{"compound": "Sb₂SnTe₄", "system": "two-dimensional structure, +1% biaxial strain in its plane", "method": "DFT-PBEsol", "average nearest-neighbor distance ⟨dNN⟩ [angstrom]": 3.042, "out-of-plane distance between the outermost atoms [angstrom]": 10.89, "shortest Sb–neighbor distance in the first coordination shell [angstrom]": 2.984, "longest Sb–X distance (X = first-shell neighbor) [angstrom]": 3.160}
{"compound": "NbO₈TaY₂", "space_group": "C2, No. 5", "system": "+2% biaxial strain in the (001) plane, other dimensions held", "method": "DFT-PBEsol", "average nearest-neighbor distance ⟨dNN⟩ [angstrom]": 1.966, "shortest Y–neighbor distance in the first coordination shell [angstrom]": 2.317, "longest Y–X distance (X = first-shell neighbor) [angstrom]": 2.473}
{"compound": "Cd₃Mg₂Te₅", "space_group": "Imm2, No. 44", "system": "on the lattice of Mg2Zn3Te5", "method": "DFT-PBEsol", "average nearest-neighbor distance ⟨dNN⟩ [angstrom]": 2.677, "average distance from the Cd site to its 4 nearest neighbors [angstrom]": 2.704}
{"compound": "LaAlO3", "space_group": "I4/mcm", "system": "+4.5% shear strain between [110] and [001]", "method": "DFT-r2SCAN", "average nearest-neighbor distance ⟨dNN⟩ [angstrom]": 2.024, "shortest Al–neighbor distance in the first coordination shell [angstrom]": 1.899, "longest Al–X distance (X = first-shell neighbor) [angstrom]": 1.907}
{"compound": "Co₃Fe₂Ni₆Pt", "space_group": "Pm, No. 6", "system": "+2% biaxial strain in the (010) plane, other dimensions held", "method": "DFT-PBEsol", "average nearest-neighbor distance ⟨dNN⟩ [angstrom]": 2.487, "shortest Co–neighbor distance in the first coordination shell [angstrom]": 2.476, "longest Co–X distance (X = first-shell neighbor) [angstrom]": 2.674}
{"compound": "P₂S₆TiV", "system": "two-dimensional structure, +0.8% biaxial strain in its plane", "method": "DFT (LDA)", "average nearest-neighbor distance ⟨dNN⟩ [angstrom]": 2.130, "out-of-plane distance between the outermost atoms [angstrom]": 3.088, "shortest V–neighbor distance in the first coordination shell [angstrom]": 2.413, "longest V–X distance (X = first-shell neighbor) [angstrom]": 2.413}
{"compound": "iridium oxide", "space_group": "P4₂/mnm, No. 136", "system": "+2% uniaxial strain along [001], other dimensions held", "method": "DFT-r2SCAN", "average nearest-neighbor distance ⟨dNN⟩ [angstrom]": 1.968, "shortest Ir–neighbor distance in the first coordination shell [angstrom]": 1.968, "longest Ir–X distance (X = first-shell neighbor) [angstrom]": 2.013}
{"compound": "MoN₂W", "space_group": "Pmc2₁, No. 26", "system": "+3% biaxial strain in the (100) plane, other dimensions held", "method": "DFT-r2SCAN", "average nearest-neighbor distance ⟨dNN⟩ [angstrom]": 2.194, "shortest Mo–neighbor distance in the first coordination shell [angstrom]": 2.226, "longest Mo–X distance (X = first-shell neighbor) [angstrom]": 2.328}
{"compound": "MgPbO2", "system": "sheet, -3% biaxial strain in its plane", "method": "DFT-PBEsol", "average nearest-neighbor distance ⟨dNN⟩ [angstrom]": 2.040, "out-of-plane distance between the outermost atoms [angstrom]": 1.650, "shortest O–neighbor distance in the first coordination shell [angstrom]": 1.958, "longest O–X distance (X = first-shell neighbor) [angstrom]": 1.958}
{"compound": "HfZrO4", "space_group": "Pmmn", "system": "+1.6% biaxial strain in the (001) plane, other dimensions held", "method": "DFT (LDA)", "average nearest-neighbor distance ⟨dNN⟩ [angstrom]": 2.076, "shortest Hf–neighbor distance in the first coordination shell [angstrom]": 2.070, "longest Hf–X distance (X = first-shell neighbor) [angstrom]": 2.349}
{"compound": "O₈Ti₃Zr", "space_group": "Cmmm, No. 65", "system": "on the lattice of Hf3ZrO8", "method": "DFT-r2SCAN", "average nearest-neighbor distance ⟨dNN⟩ [angstrom]": 2.161, "average distance from the Ti site to its 8 nearest neighbors [angstrom]": 2.170}
{"compound": "rock-salt niobium nitride", "system": "on the lattice of ZrN", "method": "DFT-PBE", "average nearest-neighbor distance ⟨dNN⟩ [angstrom]": 2.297, "average distance from the Nb site to its 6 nearest neighbors [angstrom]": 2.297}
{"compound": "CCrNV", "space_group": "P4/mmm, No. 123", "system": "on the lattice of CrTiCN", "method": "DFT-PBEsol", "average nearest-neighbor distance ⟨dNN⟩ [angstrom]": 2.052, "average distance from the V site to its 6 nearest neighbors [angstrom]": 2.071}
{"compound": "GeSSe", "system": "two-dimensional structure", "method": "DFT-PBEsol", "average nearest-neighbor distance ⟨dNN⟩ [angstrom]": 2.464, "out-of-plane distance between the outermost atoms [angstrom]": 2.903, "unit-cell parameter a [angstrom]": 3.480, "average distance from the Ge site to its 6 nearest neighbors [angstrom]": 2.480}
{"compound": "HfN₂V", "space_group": "P6̄m2, No. 187", "system": "on the lattice of HfTiN2", "method": "DFT-PBEsol", "average nearest-neighbor distance ⟨dNN⟩ [angstrom]": 2.164, "average distance from the V site to its 6 nearest neighbors [angstrom]": 2.140}
{"compound": "AuN₂", "space_group": "Fmmm, No. 69", "system": "on the lattice of AuO2", "method": "r2SCAN+rVV10", "average nearest-neighbor distance ⟨dNN⟩ [angstrom]": 1.978, "average distance from the N site to its 2 nearest neighbors [angstrom]": 1.978}